Compound, Symmetry, Method, Hg 5d electron count per atom (filled states), Occupied Hg 5d band center relative to the valence band maximum [eV], F 2p electron count per atom (filled states), Occupied F 2p band center relative to the valence band maximum [eV]
SrHgF6, R-3m, r2SCAN meta-GGA, 9.3, -5.61, 5.6, -2.06